Calculated properties

PBE gives Cd2InGaO5 [P63/mmc] (remark: doubtful: the gap is so narrow that the bands may be inverted) a harmonic mean of the directional hole effective masses of 5.438 m0.